Computed values

* Y7In3N2 (space group Cmmm, No. 65): hybrid DFT (HSE06) calculated band gap 0.0 eV
* PrHfSbO6 (space group P312, No. 149): DFT (r2SCAN) shear modulus 64 GPa, Young's modulus 168 GPa
* Zr2Rh3Pd3 (space group Pmmm, No. 47), compare: mixture: DFT-PBEsol band gap in PBEsol 0.00 eV
* Ba2SiTe4 (space group P21/m): r2SCAN+rVV10 calculated least direct gap 1.44 eV
* Hf3GeN2 (space group P63/mmc, No. 194), (10-10) surface: DFT (r2SCAN) adsorption energy of whole N2 in r2SCAN -1.03 eV
* ordered Mg0.875Cd0.125Ta2O6 (space group Fmmm, No. 69), (100) surface: DFT (r2SCAN) surface energy 1.2 J/m2
* K2CuTaS4 (space group Fddd, No. 70): hybrid DFT (HSE06) calculated least direct gap 3.52 eV, calculated band gap with spin-orbit coupling 3.39 eV
* double perovskite Sr2LaBiO6: DFT (r2SCAN) density 6.47 g/cm³, energy above competing phases -16 meV/atom, cohesive energy 5.28 eV/atom
* A15 Mo3Ga, (110) surface: DFT (r2SCAN) surface energy 2.9 J/m2
* InTe2 (space group C2/m, No. 12): r2SCAN+rVV10 exfoliation energy 19.0 meV/Å², exfoliation energy without the dispersion term 4.37 meV/Å²
* ordered CuGa0.5Al0.5Te2 (space group I-4, No. 82): HSE06 with spin-orbit coupling excess of the least direct gap over the band gap by HSE06 with spin-orbit coupling 0.11 eV, narrowing of HSE06's band gap by spin-orbit coupling 0.22 eV
* NdBrF2 (space group P21/m): r2SCAN+rVV10 hole self-trapping energy 0.48 eV, depth of the self-trapped hole's level 1.64 eV, hole hopping barrier 0.095 eV